* a free-standing (101) film of 8 cation layers cut from non-polar orthorhombic (Pbcn) HfO2, indexed on a 4.9 × 5.7 × 5.2 Å cell, with 3 H2O taken up on each face per 41 Å² cell: one-shot HSE06 on r²SCAN+rVV10 orbitals and geometries (remark: this method missed its lab check; sensitive to the arrangement of H; the k-mesh can miss a band edge) bulk-referenced ionization potential (average of the two surfaces) 7.62 eV
* unsupported 8-cation-layer (011) slab cleaved from ferroelectric o-ZrO2 (Pca21), polar axis c, with 3 × (O added as a peroxide) on each face per 38 Å² cell: r²SCAN+rVV10 (remark: not checked against measurements; the k-mesh can miss a band edge) IP of the P+ surface 6.91 eV, ionization potential (IP) of the negative polar face 7.74 eV, EA of the positively polarized surface 3.95 eV, electron affinity χ of the negatively poled surface 4.78 eV, calculated band-gap energy (counting any surface states) 3.0 eV
* free-standing (010) slab of monoclinic (P21/c) Hf0.5Zr0.5O2 with 2 cation layers, Hf and Zr in alternate planes, bare: HSE06 on r²SCAN+rVV10 geometries (remark: this method missed its lab check; it may have no barrier to the lower form; only metastable; the k-mesh can miss a band edge) bulk-referenced IP of the surface with the higher vacuum energy 8.45 eV, ionization energy from the bulk VBM at the surface with the lower vacuum level 8.22 eV